Calculated properties

Compound & Case & Theory & Remark & Energy relative to AbA BccB stacking [meV per unit cell] & d$_{int}$ (distance between the layers' facing atomic planes) [angstrom] & Potential step ΔV (upper minus lower vacuum) [mV] \\
\hline
a bilayer of GaSe-type Ga2SSe (S-Ga-Ga-Se from the bottom) on H-MoTe2 with its upper layer shifted 1/6 of the cell's long diagonal from AbA AbbA stacking & sites lettered from the bottom, anions in capitals, strained to a common lattice, AbA BccB is at 1/3 & r2SCAN+rVV10 & not checked against measurements & 47.65 & 3.758 & 241.2 \\